Calculated properties

DFT (PBE) gives HoTa4C5 (space group No. 166) (remark: 4f levels left out) a computed electronic band gap of 0.00 eV.
hybrid DFT (HSE06) gives LaCuOS (space group No. 129) a computed electronic band gap of 2.89 eV. When LaCuOS (P4/nmm) is measured, the band gap is 3.1 eV (ZrCuSiAs type).
hybrid DFT (HSE06) gives NaBC2O6 (space group No. 115) a computed electronic band gap of 6.25 eV.
r2SCAN+rVV10 predicts that Ba2Ge (space group No. 189) has a computed electronic band gap of 0.00 eV.
hybrid DFT (HSE06) gives CaY3N3 (space group Pm-3m) a computed electronic band gap of 0.00 eV.
r2SCAN+rVV10 gives double perovskite Cs2NaScCl6 (space group No. 225) a computed electronic band gap of 4.40 eV.
r2SCANh predicts that Cu2(PO4)F (space group No. 70) has a computed electronic band gap of 2.64 eV.
r2SCAN+rVV10 predicts that Ca2Y2Te5 (space group P-3m1) has a computed electronic band gap of 1.42 eV.
DFT (r2SCAN) predicts that LiRhIn2 (space group No. 225) has a computed electronic band gap of 0.00 eV.
r2SCAN+rVV10 gives SrSn2P2 (space group No. 166) a computed electronic band gap of 0.00 eV.
r2SCAN+D4 gives Bi3GaTe3Cl6 (space group No. 157) (no spin) a computed electronic band gap of 1.87 eV.
DFT (r2SCAN) predicts that Pb4MnS5 (space group No. 59) has a computed electronic band gap of 0.55 eV.
HSEsol predicts that BaS (space group No. 194) has a computed electronic band gap of 3.05 eV. When BaS (Fm-3m) is measured, the band gap is 4.0 eV.
DFT (r2SCAN) gives strontianite (SrCO3) (space group No. 62) a computed electronic band gap of 5.14 eV.
hybrid DFT (HSE06) predicts that Cs2Xe6S (space group No. 225) has a computed electronic band gap of 0.06 eV.
r2SCAN+rVV10 gives LiScTe2 (space group No. 122) a computed electronic band gap of 2.12 eV.